Task: estimate the phonons alone in r²SCAN, at 300 K result for SrCuGe (P-6m2).
Answer: mean free path of electrons at 300 K in r2SCAN 6.6 nm

Q: What does phonons alone in r²SCAN, at 300 K give for Li3PdH3 (P4/nmm)?
A: The mean free path of electrons at 300 K in r2SCAN is 37.5 nm.

Task: estimate the phonons alone in r²SCAN, at 300 K result for BaPtSi3 (I4mm).
Answer: mean free path of electrons at 300 K in r2SCAN 6.9 nm

Q: What does phonons alone in r²SCAN, at 300 K give for LaAuSiH (P3m1)?
A: The mean free path of electrons at 300 K in r2SCAN is 3.5 nm.

Task: estimate the phonons alone in r²SCAN, at 300 K result for HfRh2Be (Fm-3m).
Answer: mean free path of electrons at 300 K in r2SCAN 32.4 nm

Q: What does phonons alone in r²SCAN, at 300 K give for YThAs2 (R-3m)?
A: The mean free path of electrons at 300 K in r2SCAN is 10.5 nm.

Q: What does phonons alone in r²SCAN, at 300 K give for LiPd2In (I4/mmm)?
A: The mean free path of electrons at 300 K in r2SCAN is 27.9 nm.

Q: What does phonons alone in r²SCAN, at 300 K give for RuOsSi2 (Fm-3m)?
A: The mean free path of electrons at 300 K in r2SCAN is 41.3 nm.

Q: What does phonons alone in r²SCAN, at 300 K give for Pd5InSi (P4/mmm)?
A: The mean free path of electrons at 300 K in r2SCAN is 20.0 nm.

Task: estimate the phonons alone in r²SCAN, at 300 K result for Sc2H2S (P-3m1).
Answer: mean free path of electrons at 300 K in r2SCAN 17.6 nm

Q: What does phonons alone in r²SCAN, at 300 K give for hexagonal ZrP (P63/mmc)?
A: The mean free path of electrons at 300 K in r2SCAN is 9.1 nm.

Q: What does phonons alone in r²SCAN, at 300 K give for Sc2BiAs (P63/mmc)?
A: The mean free path of electrons at 300 K in r2SCAN is 13.9 nm.